Simulation summary

1. dried non-crystalline SiO2 with strained, surface-exposed Si and free OH at an areal density of 1.4 nm⁻², O atom (bonded to H and C; donating an H bond to O) of intact adsorbed acetic acid, θ = 0.69 nm⁻²: HSE06 ΔSCF on r2SCAN+rVV10 geometries (remark: its lab check passed, but had no case like this; one small patch, and a learned potential made the glass; the surface is metastable, as it has a lower form; at best metastable, as a reacted form is lower) EB(O 1s) (adsorbate-free surface E_vac = 0, calibrated to one experimental line) 540.39 eV, O 1s CLS relative to the substrate component 2.23 eV
2. OH-covered a-InGaZnO4 with 6.9 OH nm⁻², reaction O-H* + HfCl4 → O-HfCl3* + HCl (first ligand exchange), periodic surface cell, 1.16 nm²: r2SCAN+rVV10 (remark: not checked against measurements; one patch of a glass that a learned potential made) energy change on going from the separated reactants to the separated products -1.42 eV, energy of the adsorbed products relative to the separated reactants, before desorption -1.89 eV, energy of desorption of the gaseous product 0.46 eV